{"formula": "alpha-quartz SiO2", "sg": "P3221", "case": "Hf on Si's site next to interstitial O, charge 0, atom: O with 1 O at 1.54 Å, 1 Hf at 2.05 Å and 1 Si at 2.08 Å, part of the defect", "xc": "r2SCAN ΔSCF", "remark": "such values missed their lab check", "initial-state contribution to the O 1s core-level shift relative to the perfect crystal [eV]": 1.61}